At the r2SCAN level, cleavage through a sheet of interstitial H in the (100) plane of Ga2O3 (C2/m) (β-gallia-type structure, axes b < c < a, β = 104°, 5.64 H per nm² or 1 per primitive cell of the plane, neutral cell, cut between atomic planes 1.83 Å apart, with O outermost on both sides) (remark: on a k-mesh that may miss the band edges) shows a calculated band gap at a rigid opening of 2.2 Å of 0.00 eV.

At the rev-vdW-DF2 level, the band of the symmetric Hf-O stretch of O bonded to two Hf (mixed with the Hf-N stretch of N bonded to two C and Hf; Hf-O stretch of OH bonded to two Hf; one mode per cell) at the reacting site after the step Hf-O-H* + Hf(NMe2)4 → Hf-O-Hf(NMe2)3* + HNMe2 (earlier: HfCl4 binds at O-H and loses Cl as HCl, then H2O replaces the grafted group's Cl with OH, releasing HCl (three times)) on hydroxylated (101) face of α-cristobalite SiO₂ with 4.9 OH nm⁻² present as single silanols (1.6 nm² supercell) (remark: not checked against measurements; the product may have lower forms) shows an I_IR per cell (E ⊥ surface) of 0.6 km/mol.

According to HISS, an N vacancy close to the SiO₂/Al₀.₂₅Ga₀.₇₅N interface for the two polar orientations of Al₀.₂₅Ga₀.₇₅N (interface 2: N-polar Al₀.₂₅Ga₀.₇₅N(000-1) against SiO₂, site 5.8 Å into Al₀.₂₅Ga₀.₇₅N with 2 Al and 2 Ga neighbours) (remark: one site in one model; shallow levels aren't counted; includes a wider rearrangement of the stack) has a charge state with minimum formation energy at the Al₀.₂₅Ga₀.₇₅N VBM of 3 e and a favored charge state under n-type-limit conditions, E_F = E_C of Al₀.₂₅Ga₀.₇₅N of -1 e.

According to DD-PBE0 on HSE06 geometries, Sn on Hf's site next to W on Hf's site in monoclinic HfO2 (P21/c) (charge -1, spin 1/2, about C1 symmetry, nucleus: O with 2 Hf at 2.01 to 2.10 Å and 1 Sn at 2.06 Å, 4.61 Å from the atom with the most spin) (remark: this charge is never the stable one; may be spin-contaminated) has an isotropic ¹⁷O hyperfine constant A_iso of 52.2 MHz, an electron–nuclear dipolar coupling constant T for ¹⁷O (A∥ = A_iso + 2T) of 8.28 MHz, a ¹⁷O quadrupole coupling constant of -1.96 MHz and an integrated spin magnetization in the atom's Voronoi volume of -0.051 electrons.

According to PBEsol on r2SCAN+rVV10 geometries, t-PbZr₀.₅Ti₀.₅O₃(001) (space group P4mm) between Ni-terminated NiAl(001) electrodes in short circuit (16 cation planes thick, ending in (Zr,Ti)O2 below and PbO above, ordered alloy, CsCl-type NiAl strained to fit the film, abrupt single-domain model) (remark: not checked against measurements; carriers spilled into the film in r2SCAN+rVV10, so barriers and fields reflect a pinned band edge, not the interface; such voltages were far off in lab checks, mostly with the wrong sign) has a built-in voltage (Φ_Bn,top − Φ_Bn,bottom)/q at D = 0 of 0.60 V.

At the r2SCAN+rVV10 level, the etch step (*C)2(*CH)CH + H(g) → (*C)2CH2 + *CH• (H• breaking the C-C dimer bond) on diamond(100)-(2×1) with H on both atoms of every dimer, one each (surface unit cell of 1.01 nm²) shows a ΔE_ZPE for the barrier measured from the adsorbed state of 0.03 eV, a zero-point energy correction to the transition-state energy, relative to the separated reactants of 0.03 eV, a zero-point correction to the adsorption energy before reaction of 0.01 eV and a ZPE(product) − ZPE(separated reactants) of 0.26 eV.

According to transition-state theory on r2SCAN+rVV10, the etch step (*N)2SiF2 + HF(g) → (*N)SiF3 + *NH (HF breaking the Si-N back bond; once the site has reacted with 1 HF) on a-Si₃N₄ with 4.3 NH₂/nm² and 4.3 NH/nm² (reacting Si: initial d(Si-F) = 1.59, 1.60 Å, d(Si-N) = 1.72, 1.73 Å, 1.72 Å bond broken, 1.16 nm² supercell) (remark: this method missed its lab check on barriers; its edge-sharing tetrahedra may be unusually reactive; one patch of a glass that a learned potential made; one site of one small amorphous model; the surface is metastable, as it has a lower form) has a log10 of the elementary-step rate per free surface site in s⁻¹ from the gas at p = 1 Torr and T = 250 °C of -2.7, a log10 of the elementary-step rate per free surface site in s⁻¹ from the gas at p = 1 Torr and T = 600 °C of -0.6, a common logarithm of the rate coefficient in s⁻¹ for crossing the barrier from the adsorbed state at 25 °C of -10.0, a common logarithm of the rate coefficient in s⁻¹ for crossing the barrier from the adsorbed state at 250 °C of -0.3 and a common logarithm of the rate coefficient in s⁻¹ for crossing the barrier from the adsorbed state at 600 °C of 4.8.

At the r2SCAN level, an O atom (bonded to 2 In and 1 Ga; 1.56 Å from the defect) at interstitial H (charge -1; as a hydroxyl; nearest metals Ga at 2.7 Å, Ga at 2.7 Å, In at 2.8 Å, In at 2.8 Å and Ga at 3.2 Å) in amorphous indium-gallium oxide (3:1 In:Ga) (remark: such values missed their lab check; a learned potential made the glass; metals trap two of the electrons, and in HSE06 such forms are almost never as stable as charge +1; includes a lasting rearrangement of the glass) shows a ¹⁷O quadrupolar coupling constant C_Q of 4.64 MHz and a η_Q of 0.44.